DFT results

| formula | symmetry | functional | remark | result |
|---|---|---|---|---|
| ScHo3Li4Te8 | P-3m1, no. 164 | HSE06 | 4f levels left out | calculated band gap with SOC 1.10 eV |
| Ga16In7TlN24 | Pm, no. 6 | HSE06 | - | calculated band gap with SOC 2.05 eV; mass density 6.74 g/cm^3; decomposition energy ΔE_d (compound minus competing phases) 78 meV per atom |
| Mg2Ba8Li6NF23 | Pmmn, no. 59 | HSE06 | - | calculated band gap with SOC 3.88 eV |
| Ga4Gd12O23 | Pm, no. 6 | HSE06 | - | calculated band gap with SOC 3.60 eV |
| Pr8CoV3O32As4 | I-42m, no. 121 | HSE06 | 4f levels left out | calculated band gap with SOC 2.78 eV |
| Hf6YN9 | R-3, no. 148 | r2SCANh | - | calculated band gap with SOC 2.56 eV; mass density 9.64 g/cm^3; decomposition energy ΔE_d (compound minus competing phases) 53 meV per atom |
| Al7Ag16TlB8Se32 | P-4, no. 81 | HSEsol | - | calculated band gap with SOC 1.93 eV; mass density 5.73 g/cm^3; decomposition energy ΔE_d (compound minus competing phases) 21 meV per atom |
| Gd7ZrTa8O32 | C2 | HSE06 | - | calculated band gap with SOC 0.70 eV |
| Ag4In4TeO32S7 | Cm, no. 8 | HSE06 | - | calculated band gap with SOC 3.53 eV; mass density 4.08 g/cm^3; decomposition energy ΔE_d (compound minus competing phases) 24 meV per atom |
| Pr6Dy9H4O15F11 | Cm | HSE06 | 4f levels left out | calculated band gap with SOC 5.33 eV |
| CuCa3Sr3Li8P3N12 | P21, no. 4 | HSE06 | - | calculated band gap with SOC 3.29 eV; mass density 3.46 g/cm^3; decomposition energy ΔE_d (compound minus competing phases) 28 meV per atom |
| Ag32PtS8O32Te7 | R3, no. 146 | r2SCANh | - | calculated band gap with SOC 1.71 eV; mass density 6.64 g/cm^3; decomposition energy ΔE_d (compound minus competing phases) 36 meV per atom |
| Cd7Mg16Sb2Te23 | P1, no. 1 | HSEsol | - | calculated band gap with SOC 1.81 eV; mass density 4.50 g/cm^3; decomposition energy ΔE_d (compound minus competing phases) 41 meV per atom |
| In7Au8TlSe16 | P-4, no. 81 | HSEsol | - | calculated band gap with SOC 2.00 eV; mass density 7.09 g/cm^3; decomposition energy ΔE_d (compound minus competing phases) 12 meV per atom |
| BiGa32As8P23 | P-42m, no. 111 | r2SCANh | - | calculated band gap with SOC 1.78 eV; mass density 4.63 g/cm^3; decomposition energy ΔE_d (compound minus competing phases) 18 meV per atom |
| Al39HfN40 | Cm | HSE06 | - | calculated band gap with SOC 1.21 eV |
| TlNa7Cl8 | Fm-3m, no. 225 | HSE06 | - | calculated band gap with SOC 4.82 eV |
| Al16Cu16GeTe15S16 | P1, no. 1 | B3LYP | - | calculated band gap with SOC 1.51 eV; mass density 4.30 g/cm^3; decomposition energy ΔE_d (compound minus competing phases) 67 meV per atom |
| AlGa4Be3Si3BN12 | Pc, no. 7 | HSE06 | - | calculated band gap with SOC 5.63 eV; mass density 4.51 g/cm^3; decomposition energy ΔE_d (compound minus competing phases) 73 meV per atom |
| Hf7O16Te | P1, no. 1 | HSE06 | - | calculated band gap with SOC 4.71 eV |
| IrGa24B7N32 | P1, no. 1 | HSE06 | - | calculated band gap with SOC 1.71 eV; mass density 5.92 g/cm^3; decomposition energy ΔE_d (compound minus competing phases) 252 meV per atom |
| Ca3Sn(CN2)4 | R3m | HSE06 | - | calculated band gap with SOC 3.22 eV |
| Tl2Ag5In5S12O48 | P2/m, no. 10 | HSE06 | - | calculated band gap with SOC 3.66 eV; mass density 4.16 g/cm^3; decomposition energy ΔE_d (compound minus competing phases) 7 meV per atom |
| AuBe8Ag15Ge8O32 | I-4, no. 82 | HSE06 | - | calculated band gap with SOC 1.49 eV; mass density 6.51 g/cm^3; decomposition energy ΔE_d (compound minus competing phases) 46 meV per atom |
| Pd2Ca11Ge17O48 | P1, no. 1 | HSE06 | - | calculated band gap with SOC 3.47 eV; mass density 4.86 g/cm^3; decomposition energy ΔE_d (compound minus competing phases) 29 meV per atom |
| Sr16W7SeO40 | Pm | r2SCANh | - | calculated band gap with SOC 4.04 eV; mass density 6.55 g/cm^3; decomposition energy ΔE_d (compound minus competing phases) 25 meV per atom |
| Mo6Y11Ba18SbO54 | P-1, no. 2 | HSE06 | - | calculated band gap with SOC 1.04 eV |
| Zn6HgGe7F42 | R-3, no. 148 | HSE06 | - | calculated band gap with SOC 5.97 eV |
| Nb3NiF18 | P-3c1, no. 165 | HSE06 | - | calculated band gap with SOC 3.36 eV |
| W24AsN47 | P1, no. 1 | r2SCANh | - | calculated band gap with SOC 0.91 eV; mass density 5.82 g/cm^3; decomposition energy ΔE_d (compound minus competing phases) 221 meV per atom |
| Sn4HgCa23O32 | Cmmm, no. 65 | r2SCANh | - | calculated band gap with SOC 3.65 eV; mass density 4.07 g/cm^3; decomposition energy ΔE_d (compound minus competing phases) 25 meV per atom |
| Ca7Ta16TeO48 | I4/mmm | r2SCANh | - | calculated band gap with SOC 1.77 eV; mass density 7.24 g/cm^3; decomposition energy ΔE_d (compound minus competing phases) 101 meV per atom |